Calculated properties

| compound | symmetry | theory | remark | ΔH_f [eV/atom] |
|---|---|---|---|---|
| Ga₂Al₃PAs₄ | Imm2, #44 | DFT (LDA) | doubtful: it includes the strain energy of another functional's geometry | -0.44 |
| GaAl₃P₂As₂ | Amm2, #38 | SCAN | - | -0.60 |
| Pd4Au3In2 | C2/m | DFT-HSE06 | doubtful: it includes the strain energy of another functional's geometry | -0.49 |
| Li₂InSbSe₄ | I4̄m2, #119 | DFT-r2SCAN | doubtful: it includes the strain energy of another functional's geometry | -0.83 |
| Ag8Ga3 | C2/m | DFT-PBEsol | - | -0.04 |
| AgHg₃SbO₆ | R3̄c, #167 | BLYP | doubtful: it includes the strain energy of another functional's geometry | -0.48 |
| niobium phosphide NbP₄ | C2/c, #15 | mBEEF | doubtful: it includes the strain energy of another functional's geometry | -0.34 |
| In₃Al₂PSb₄ | Cm, #8 | DFT-PBEsol | - | -0.12 |
| NbCoNi3Ag | R3m | DFT-PBEsol | - | -0.13 |
| La-Rh-Ni-Ga compound LaRh₂NiGa₄ | R3̄m, #166 | r²SCAN+rVV10 | doubtful: it includes the strain energy of another functional's geometry | -0.68 |
| lithium calcium gallium fluoride LiCaGaF₆ | P312, #149 | r²SCAN-L | doubtful: it includes the strain energy of another functional's geometry | -3.29 |
| Ta3Mn3Co3AlGa2 | Imm2 | DFT-r2SCAN | - | -0.24 |